Computed values

Calculations on Y4MgZnSe8 in F-43m with PET-OMAD-S (machine-learned potential) yield a Voigt–Reuss–Hill shear modulus of 19.18 GPa, an E_VRH of 51.68 GPa, a max. Γ phonon freq. (computed cell) of 259.0 cm⁻¹, an enthalpy of mixing ΔH_mix from the Fd-3m end members Y2ZnSe4 and Y2MgSe4 of 1.728 meV per atom, a Poisson's ratio (Voigt–Reuss–Hill average) of 0.347 and a longitudinal wave velocity of the polycrystalline aggregate of 4.140 km/s.